Relaxed structures from a DFT study of Au on Al's site at the Al core of the 30° Shockley partial in AlSb (F-43m)

They can include metastable forms and reference structures, such as a clean host or a free molecule. Learned potentials proposed many of the starting structures, and made any amorphous part.

Carriers that the clean core traps (288 Al and 288 Sb atoms, charge +2), relaxed in r2SCAN:
576
Lattice="23.3494 -21.4254 1.0394 22.1577 21.4254 -0.9375 0 0 17.4789" pbc="T T T"
Sb 13.612 10.241 -0.393
Al 16.152 11.126 -0.267
Al 31.293 11.137 -0.334
Sb 18.73 6.681 -0.209
Sb 26.306 6.67 -0.169
Al 21.257 7.563 -0.171
Al 28.814 7.567 -0.221
Sb 21.228 10.237 -0.193
Sb 28.787 10.234 -0.238
Al 23.751 11.123 -0.185
Sb 16.18 13.812 -0.247
Sb 23.753 13.798 -0.154
Al 18.72 14.696 -0.169
Al 26.271 14.689 -0.184
Sb 23.866 3.105 -0.079
Al 18.801 4.01 -0.133
Al 26.372 4 -0.096
Sb 18.787 17.375 -0.086
Sb 26.297 17.363 -0.107
Al 21.328 18.283 -0.055
Sb 14.121 -0.49 0.138
Al 24.007 0.435 0.054
Al 16.576 0.455 0.053
Al 14.143 -3.17 0.298
Al 29.253 -3.136 0.286
Sb 31.906 -7.578 0.436
Al 11.685 -6.866 0.495
Al 34.439 -6.649 0.542
Sb 11.713 -4.238 0.504
Sb 34.465 -3.94 0.461
Sb 9.136 -7.634 0.636
Al 6.643 -3.152 0.765
Al 37.024 -3.072 0.895
Sb 6.695 -0.46 0.921
Al 4.247 0.485 1.028
Sb 44.876 -0.459 1.137
Al 42.377 0.455 1.193
Sb 37.162 -0.398 1.305
Sb 4.61 3.139 1.31
Al 7.179 4.006 1.39
Sb 7.238 6.685 1.495
Al 37.575 4.101 1.607
Sb 37.622 6.756 1.649
Al 9.79 7.537 1.705
Sb 12.441 3.07 1.826
Sb 35.071 3.27 1.828
Al 32.569 7.646 1.827
Sb 32.564 10.298 1.836
Al 12.343 11.155 1.768
Sb 14.912 6.677 1.872
Sb 17.429 10.242 1.93
Sb 10.434 -0.671 1.992
Al 14.969 4 1.956
Al 30.136 4.021 2.044
Sb 22.524 6.672 2.023
Sb 30.085 6.691 1.956
Al 17.447 7.564 1.961
Al 25.042 7.56 2.016
Sb 25.01 10.231 1.997
Al 19.962 11.127 1.989
Al 27.526 11.119 1.956
Sb 19.978 13.805 2.018
Sb 27.518 13.789 1.984
Al 22.506 14.697 2.04
Sb 20.077 3.114 2.077
Sb 27.642 3.109 2.094
Al 22.596 4 2.095
Sb 22.559 17.374 2.123
Al 25.083 18.281 2.105
Sb 25.286 -0.463 2.249
Sb 32.731 -0.462 2.194
Al 27.782 0.439 2.238
Al 22.925 -17.388 2.343
Sb 17.738 -0.449 2.297
Al 12.821 0.444 2.254
Al 20.246 0.447 2.255
Sb 20.4 -18.295 2.376
Sb 22.993 -14.714 2.433
Al 25.523 -13.826 2.447
Sb 22.926 -4.017 2.384
Al 17.881 -3.121 2.407
Al 25.444 -3.133 2.397
Al 17.978 -13.793 2.497
Sb 17.979 -11.127 2.528
Sb 25.545 -11.149 2.482
Al 28.078 -10.269 2.534
Al 20.497 -10.244 2.481
Sb 20.471 -7.573 2.466
Sb 28.068 -7.591 2.509
Al 15.423 -6.701 2.547
Al 22.99 -6.689 2.454
Sb 15.38 -4.028 2.498
Sb 30.555 -4.025 2.503
Al 30.599 -6.705 2.594
Al 10.398 -3.284 2.615
Al 33.076 -3.096 2.564
Al 35.046 0.727 2.617
Sb 33.165 -11.19 2.696
Al 12.934 -10.276 2.673
Sb 12.922 -7.617 2.707
Sb 35.716 -7.57 2.754
Al 7.872 -6.757 2.836
Sb 7.884 -4.094 2.899
Al 38.264 -6.711 2.967
Sb 38.328 -4.027 3.046
Al 8.156 0.454 2.995
Al 40.89 -3.145 3.147
Sb 3.079 -0.463 3.219
Al 0.59 0.46 3.267
Sb 41.143 -0.472 3.361
Al 38.655 0.418 3.433
Sb 8.501 3.078 3.56
Sb 38.808 3.111 3.725
Al 11.079 3.904 3.944
Sb 11.074 6.608 3.919
Al 36.366 7.628 3.852
Al 33.86 4.196 4.021
Sb 33.83 6.83 4.002
Al 13.609 7.542 4.033
Sb 13.612 10.238 3.976
Al 31.301 11.153 4.041
Al 28.822 7.578 4.144
Sb 28.793 10.246 4.132
Al 16.151 11.124 4.103
Sb 16.177 13.809 4.122
Sb 16.257 3.111 4.183
Sb 31.426 3.114 4.202
Al 18.791 4 4.241
Sb 18.723 6.675 4.163
Sb 26.314 6.676 4.201
Al 21.252 7.561 4.2
Sb 21.228 10.238 4.177
Al 23.752 11.127 4.185
Sb 23.763 13.805 4.215
Al 18.716 14.691 4.205
Al 26.285 14.699 4.186
Sb 23.873 3.109 4.292
Al 26.379 4.004 4.271
Sb 18.778 17.37 4.292
Sb 26.337 17.378 4.262
Al 21.314 18.278 4.321
Sb 21.539 -0.453 4.434
Sb 29.027 -0.464 4.45
Al 16.412 0.448 4.449
Al 24.039 0.441 4.428
Al 31.518 0.424 4.399
Sb 24.168 -18.29 4.52
Al 26.706 -17.387 4.542
Al 19.154 -17.386 4.576
Sb 26.782 -14.711 4.635
Al 21.739 -13.816 4.625
Sb 24.258 -7.58 4.647
Sb 19.153 -4.016 4.589
Sb 26.727 -4.027 4.603
Al 21.662 -3.124 4.561
Sb 13.882 -0.469 4.563
Sb 19.219 -14.711 4.661
Al 29.322 -13.83 4.709
Sb 21.753 -11.141 4.662
Sb 29.359 -11.147 4.732
Al 24.278 -10.255 4.663
Al 16.724 -10.245 4.724
Sb 16.7 -7.579 4.716
Al 19.212 -6.687 4.653
Al 26.786 -6.702 4.679
Al 14.1 -3.138 4.672
Al 29.248 -3.129 4.651
Sb 14.216 -11.147 4.822
Sb 31.915 -7.567 4.799
Sb 34.483 -3.917 4.796
Al 31.899 -10.265 4.855
Al 11.624 -6.688 4.874
Al 34.447 -6.629 4.899
Sb 11.591 -3.994 4.888
Sb 9.128 -7.609 5.01
Al 6.707 -3.159 5.131
Al 37.069 -3.114 5.23
Sb 6.967 -0.476 5.236
Al 35.122 0.726 5.243
Al 4.437 0.453 5.366
Sb 44.839 -0.465 5.531
Sb 37.443 -0.478 5.64
Al 42.357 0.458 5.582
Sb 4.637 3.124 5.671
Al 7.196 3.997 5.741
Al 37.616 4.107 5.925
Sb 7.248 6.68 5.852
Sb 37.637 6.761 6.01
Sb 35.132 3.245 6.135
Al 9.795 7.538 6.067
Al 12.343 11.159 6.134
Sb 12.4 3.044 6.219
Sb 14.899 6.659 6.246
Al 32.57 7.648 6.204
Sb 32.565 10.299 6.215
Al 14.946 3.975 6.335
Sb 30.087 6.691 6.322
Al 17.437 7.555 6.332
Sb 17.425 10.235 6.3
Al 27.524 11.116 6.326
Sb 20.081 3.115 6.444
Al 30.143 4.019 6.361
Sb 22.526 6.673 6.392
Al 25.043 7.56 6.383
Sb 25.008 10.231 6.367
Al 19.959 11.122 6.359
Sb 19.979 13.801 6.388
Sb 27.513 13.784 6.36
Al 22.507 14.696 6.408
Sb 32.989 -0.388 6.535
Sb 27.648 3.109 6.462
Al 22.599 4.002 6.462
Sb 22.564 17.374 6.488
Al 25.089 18.286 6.464
Sb 17.763 -0.455 6.601
Sb 25.291 -0.46 6.641
Al 20.262 0.448 6.591
Al 27.791 0.44 6.622
Sb 20.397 -18.291 6.741
Al 22.922 -17.383 6.714
Sb 22.993 -14.709 6.802
Al 25.521 -13.814 6.818
Sb 20.473 -7.569 6.842
Al 22.993 -6.687 6.827
Sb 15.382 -4.035 6.839
Sb 22.93 -4.014 6.761
Al 17.882 -3.125 6.761
Al 25.449 -3.131 6.77
Al 12.667 0.426 6.806
Al 17.99 -13.787 6.859
Sb 17.984 -11.122 6.901
Sb 25.55 -11.138 6.851
Al 28.084 -10.256 6.905
Al 20.502 -10.24 6.853
Sb 28.083 -7.575 6.876
Al 15.428 -6.705 6.902
Sb 30.591 -3.997 6.858
Al 33.116 -3.051 6.899
Al 12.934 -10.279 7.003
Sb 12.925 -7.622 7.001
Al 30.617 -6.684 6.956
Sb 33.167 -11.189 7.062
Sb 35.713 -7.565 7.116
Al 7.866 -6.766 7.222
Al 10.373 -3.279 7.191
Al 38.264 -6.724 7.342
Sb 7.862 -4.107 7.309
Sb 38.326 -4.04 7.421
Al 40.884 -3.148 7.526
Sb 3.115 -0.454 7.523
Al 0.617 0.461 7.604
Al 8 0.482 7.551
Sb 10.369 -0.663 7.807
Sb 41.13 -0.471 7.769
Al 38.668 0.495 7.803
Sb 8.462 3.109 7.951
Sb 38.82 3.158 8.085
Al 36.371 7.644 8.205
Al 11.056 3.92 8.326
Al 33.855 4.108 8.312
Sb 11.065 6.619 8.292
Sb 13.611 10.242 8.343
Sb 33.859 6.764 8.353
Al 13.604 7.546 8.403
Al 31.293 11.138 8.415
Sb 16.276 3.111 8.549
Sb 18.728 6.683 8.532
Al 28.816 7.566 8.509
Sb 21.227 10.238 8.548
Sb 28.787 10.233 8.501
Al 16.152 11.122 8.476
Sb 16.181 13.807 8.496
Sb 31.403 3.144 8.561
Al 18.798 4.011 8.607
Al 26.376 4.002 8.634
Sb 26.307 6.672 8.571
Al 21.255 7.565 8.568
Al 23.75 11.125 8.555
Sb 23.752 13.799 8.587
Al 18.721 14.692 8.576
Al 26.27 14.69 8.557
Sb 26.296 17.364 8.636
Al 31.636 0.487 8.681
Sb 23.869 3.106 8.661
Sb 18.787 17.373 8.663
Al 21.329 18.281 8.692
Sb 21.5 -0.451 8.812
Sb 29.136 -0.454 8.795
Al 24.011 0.437 8.802
Al 16.573 0.455 8.792
Sb 24.175 -18.289 8.884
Al 19.179 -17.374 8.948
Al 26.715 -17.39 8.9
Al 21.651 -3.121 8.931
Sb 14.118 -0.49 8.877
Sb 19.226 -14.702 9.03
Sb 26.786 -14.714 8.996
Al 21.747 -13.81 8.997
Sb 21.761 -11.136 9.032
Al 24.286 -10.249 9.034
Sb 24.271 -7.573 9.016
Al 19.201 -6.682 9.024
Al 26.799 -6.691 9.046
Sb 19.137 -4.01 8.96
Sb 26.75 -4.014 8.969
Al 14.142 -3.17 9.038
Al 29.278 -3.127 9.008
Al 29.328 -13.841 9.072
Sb 29.36 -11.155 9.099
Al 16.715 -10.241 9.092
Sb 16.684 -7.573 9.089
Sb 14.195 -11.119 9.189
Al 31.899 -10.271 9.222
Sb 31.91 -7.572 9.167
Al 11.684 -6.866 9.236
Sb 11.711 -4.237 9.245
Sb 34.46 -3.931 9.158
Al 34.442 -6.645 9.269
Sb 9.136 -7.634 9.382
Al 6.642 -3.151 9.507
Al 37.031 -3.159 9.594
Sb 6.694 -0.459 9.666
Al 4.245 0.485 9.775
Sb 37.346 -0.476 9.93
Sb 44.887 -0.462 9.9
Al 42.393 0.456 9.958
Sb 4.609 3.14 10.052
Al 7.179 4.006 10.13
Sb 7.237 6.686 10.234
Al 37.647 4.124 10.297
Al 35.097 0.727 10.438
Sb 37.634 6.772 10.371
Al 9.789 7.537 10.444
Sb 35.116 3.325 10.532
Al 12.342 11.153 10.505
Sb 12.44 3.07 10.566
Sb 14.91 6.678 10.611
Al 32.586 7.616 10.556
Sb 32.572 10.275 10.578
Sb 10.434 -0.67 10.732
Al 14.968 4.001 10.696
Al 30.132 4.027 10.741
Sb 30.09 6.694 10.69
Al 17.446 7.565 10.702
Sb 17.428 10.243 10.674
Sb 25.009 10.232 10.736
Al 19.961 11.126 10.73
Al 27.525 11.118 10.693
Sb 27.519 13.788 10.724
Sb 20.075 3.114 10.815
Sb 27.646 3.107 10.825
Al 22.594 4.001 10.831
Sb 22.523 6.673 10.762
Al 25.04 7.561 10.753
Sb 19.977 13.805 10.763
Al 22.505 14.696 10.783
Al 25.084 18.281 10.848
Sb 22.559 17.372 10.869
Sb 17.734 -0.45 11.036
Sb 25.323 -0.458 10.984
Sb 32.836 -0.456 10.987
Al 12.82 0.445 10.994
Al 20.24 0.447 10.992
Al 27.833 0.44 10.957
Sb 20.407 -18.292 11.116
Al 22.933 -17.385 11.086
Sb 22.936 -4.012 11.122
Al 17.879 -3.122 11.146
Al 25.456 -3.129 11.133
Sb 22.996 -14.71 11.173
Al 17.995 -13.786 11.228
Al 25.527 -13.821 11.187
Sb 25.551 -11.143 11.221
Al 20.503 -10.239 11.219
Sb 20.476 -7.568 11.205
Sb 28.079 -7.58 11.247
Al 22.997 -6.685 11.192
Sb 15.379 -4.03 11.238
Sb 30.579 -4.011 11.235
Sb 17.984 -11.122 11.264
Al 28.084 -10.262 11.273
Al 15.422 -6.703 11.286
Al 30.613 -6.699 11.329
Al 33.121 -3.132 11.302
Sb 33.164 -11.19 11.434
Al 12.936 -10.281 11.408
Sb 12.922 -7.622 11.446
Al 10.398 -3.284 11.355
Sb 35.711 -7.57 11.489
Al 7.871 -6.755 11.578
Sb 7.884 -4.093 11.64
Al 38.26 -6.722 11.711
Al 8.159 0.455 11.736
Sb 38.314 -4.032 11.792
Al 40.876 -3.149 11.89
Sb 3.077 -0.463 11.969
Al 0.587 0.46 12.027
Sb 41.079 -0.464 12.11
Al 38.608 0.508 12.158
Sb 8.502 3.079 12.3
Sb 38.808 3.165 12.467
Al 36.38 7.616 12.587
Al 11.079 3.904 12.684
Al 33.816 4.134 12.747
Sb 11.074 6.609 12.659
Sb 33.851 6.778 12.737
Sb 13.611 10.24 12.716
Al 13.609 7.543 12.773
Al 16.149 11.129 12.847
Al 31.304 11.144 12.775
Sb 16.256 3.111 12.921
Sb 31.376 3.144 12.945
Sb 18.723 6.674 12.902
Sb 26.313 6.676 12.936
Al 21.251 7.56 12.939
Al 28.82 7.577 12.878
Sb 21.228 10.236 12.917
Sb 28.794 10.245 12.868
Al 23.752 11.126 12.925
Sb 16.171 13.817 12.871
Al 18.712 14.696 12.946
Al 26.286 14.697 12.925
Sb 23.871 3.108 13.025
Al 18.79 4 12.98
Al 26.376 4.005 13.002
Sb 23.765 13.803 12.955
Sb 18.767 17.377 13.036
Sb 26.34 17.376 13.002
Al 31.551 0.491 13.149
Al 21.308 18.28 13.063
Sb 21.539 -0.455 13.165
Sb 29.075 -0.467 13.183
Al 16.41 0.448 13.188
Al 24.04 0.44 13.15
Sb 24.167 -18.29 13.266
Al 19.179 -17.375 13.319
Al 26.706 -17.387 13.285
Sb 19.152 -4.018 13.326
Sb 26.739 -4.021 13.341
Al 21.662 -3.125 13.297
Sb 13.88 -0.471 13.303
Sb 19.22 -14.702 13.402
Sb 26.78 -14.712 13.376
Al 21.743 -13.812 13.366
Al 29.321 -13.832 13.449
Sb 21.755 -11.137 13.402
Al 24.281 -10.252 13.403
Sb 24.263 -7.576 13.385
Al 19.211 -6.689 13.391
Al 26.793 -6.699 13.418
Al 14.1 -3.14 13.412
Al 29.268 -3.139 13.39
Sb 29.356 -11.15 13.472
Al 16.723 -10.251 13.462
Sb 16.698 -7.584 13.455
Sb 31.907 -7.575 13.542
Sb 14.214 -11.158 13.559
Al 31.896 -10.273 13.595
Al 11.625 -6.692 13.613
Al 34.442 -6.661 13.648
Sb 11.591 -3.997 13.627
Sb 34.462 -3.948 13.557
Sb 9.13 -7.616 13.747
Al 6.708 -3.158 13.871
Al 37.03 -3.151 13.978
Sb 6.972 -0.476 13.976
Al 4.444 0.453 14.107
Sb 37.326 -0.465 14.321
Sb 44.796 -0.461 14.275
Al 42.3 0.461 14.341
Sb 4.64 3.124 14.412
Al 7.197 3.998 14.48
Sb 7.248 6.68 14.592
Al 37.636 4.118 14.698
Sb 37.629 6.768 14.762
Al 9.796 7.537 14.807
Al 35.077 0.727 14.891
Sb 35.104 3.327 14.931
Al 32.576 7.625 14.942
Sb 32.568 10.281 14.945
Al 12.343 11.154 14.877
Sb 12.401 3.044 14.959
Sb 14.899 6.659 14.986
Sb 17.425 10.235 15.039
Al 14.947 3.976 15.075
Al 30.111 4.036 15.132
Sb 22.526 6.672 15.13
Sb 30.081 6.7 15.061
Al 17.437 7.554 15.071
Al 25.043 7.558 15.122
Sb 25.009 10.229 15.105
Al 19.959 11.123 15.097
Al 27.525 11.114 15.065
Sb 19.979 13.802 15.125
Sb 27.514 13.781 15.099
Al 22.507 14.696 15.145
Sb 20.082 3.113 15.181
Sb 27.628 3.108 15.197
Al 22.599 4 15.2
Sb 22.565 17.373 15.224
Al 25.09 18.286 15.2
Sb 17.763 -0.457 15.337
Al 20.262 0.446 15.324
Al 27.775 0.439 15.341
Sb 25.28 -0.464 15.36
Sb 32.812 -0.467 15.377
Sb 20.386 -18.292 15.494
Al 22.916 -17.385 15.458
Sb 22.987 -14.711 15.544
Sb 22.927 -4.017 15.497
Al 17.881 -3.127 15.499
Al 25.446 -3.134 15.506
Al 12.669 0.426 15.546
Al 17.99 -13.789 15.606
Al 25.517 -13.818 15.559
Sb 17.98 -11.124 15.642
Sb 25.545 -11.142 15.592
Al 28.08 -10.264 15.646
Al 20.5 -10.242 15.593
Sb 20.47 -7.572 15.581
Sb 28.074 -7.583 15.619
Al 15.427 -6.709 15.641
Al 22.991 -6.69 15.565
Sb 15.381 -4.037 15.578
Sb 30.57 -4.016 15.614
Al 12.935 -10.287 15.743
Sb 12.925 -7.628 15.739
Al 30.608 -6.703 15.705
Al 33.111 -3.141 15.695
Sb 33.166 -11.191 15.803
Sb 35.71 -7.571 15.868
Al 10.374 -3.28 15.93
Al 7.867 -6.767 15.956
Sb 7.864 -4.108 16.046
Al 38.254 -6.704 16.089
Sb 38.298 -4.011 16.187
Al 40.863 -3.14 16.268
Sb 3.112 -0.454 16.255
Al 0.613 0.46 16.332
Al 8.004 0.483 16.29
Sb 10.372 -0.664 16.547
Sb 41.016 -0.456 16.51
Al 38.518 0.494 16.638
Sb 8.465 3.11 16.69
Sb 38.788 3.156 16.867
Sb 11.066 6.619 17.032
Al 36.362 7.639 16.971
Al 11.057 3.92 17.065
Sb 33.842 6.775 17.112
Al 13.605 7.546 17.143
Al 33.816 4.123 17.164
Sb 16.278 3.11 17.288
Sb 31.365 3.145 17.312
Sb 21.496 -0.453 17.546
Sb 29.034 -0.468 17.537
Al 31.5 0.488 17.511
Sb 24.174 -18.291 17.623
Al 26.714 -17.391 17.639
Al 19.156 -17.381 17.698
Sb 26.784 -14.716 17.736
Al 21.737 -13.816 17.739
Sb 19.135 -4.012 17.698
Sb 26.73 -4.026 17.711
Al 21.648 -3.123 17.669
Sb 19.214 -14.708 17.778
Al 29.327 -13.844 17.811
Sb 29.357 -11.158 17.839
Sb 21.754 -11.142 17.772
Al 24.279 -10.256 17.775
Al 16.712 -10.244 17.836
Sb 16.683 -7.575 17.829
Sb 24.261 -7.582 17.756
Al 19.198 -6.684 17.764
Al 26.788 -6.702 17.789
Sb 14.192 -11.123 17.933
Al 31.896 -10.275 17.964
